Computed values

r²SCAN+rVV10 run on antipolar orthorhombic (Pbca) ZrO2 with Ca on 3.12% of the cation sites and compensating vacancies on 1.56% of the O sites, clamped to the polar phase's (111) plane at -2% biaxial strain, in its own lowest orientation, one quasi-random Zr31CaO63 cell finished: Bader charge of Ca (average) = 1.57 e, Bader charge of Zr (average) = 2.68 e, Bader charge of O (average) = -1.34 e
HISS run on monoclinic hafnium oxide, interstitial C, net spin 0 μB at charge 0 and 1 μB at charge -1, in a metastable form at charge -1 (remark: a lower electronic state was found; one charge is never the lowest (negative U); such values missed their lab check) finished: vertical photoionisation energy for electron release from charge state -1 = 3.59 eV
r²SCAN with HSE06 band edges run on zinc blende Ge0.5Si0.5, Li atom occupying a Si lattice site (remark: a further charge may be stable) finished: highest stable charge q = 0.00 e, q_min (lowest stable charge state) = -2 e
CCSD(T)//ωB97X-D3(BJ) run on gas-phase dissociative electron attachment e⁻ + TiCpCl2 → TiCl2 + Cp⁻ (remark: not checked against measurements) finished: thermochemical onset at 0 K = 2.48 eV
ωB97M-V/SMD//B3LYP-D4 run on the aqueous cleavage of the Si-O bond of SiF3-OSiH3 (a cluster model of SiO2) by water (helped by ethylenediamine), 3 further explicit waters, etchant at 1 mol/L, associative path (remark: this method missed its lab check; no saddle was found, so a constrained structure stands in for it) finished: E_elec rel. to isolated reactants (TS1, Si-O formation/H transfer) = -24.4 kJ/mol
rev-vdW-DF2 run on amorphous SiO2 with 4.1 OH/nm², band of the antisymmetric C-H stretch of CH3 bonded to Si (4 modes per cell) at the reacting site after the step O-H* + O-SiMe2(NMe2)* → (O)2SiMe2* + HNMe2 (earlier: SiMe2(NMe2)2 binds at O-H and loses NMe2 as HNMe2), 1.5 nm² cell (remark: such values missed their lab check in r2SCAN+rVV10; one small patch, and a learned potential made the glass; the product may have lower forms) finished: intensity-weighted band centre (harmonic) = 3029 cm^-1
B2GP-PLYP-D3(BJ)//ωB97X-D3(BJ) run on gas-phase ion-pair formation e⁻ + HfCl3(NEtMe) → HfCl2(NEtMe)⁺ (rearranged) + Cl⁻ + e⁻ (remark: not checked against measurements) finished: thermochemical onset at 0 K = 8.24 eV
DFT-PBEsol run on a single Ru adatom on Rh(111) with a quarter monolayer of C (remark: not checked against measurements; the search for paths was incomplete; the adatom is metastable, as it's lower once it enters or rearranges the surface; the added element's arrangement is assumed) finished: adatom migration barrier for hopping in the most favourable direction = 1.915 eV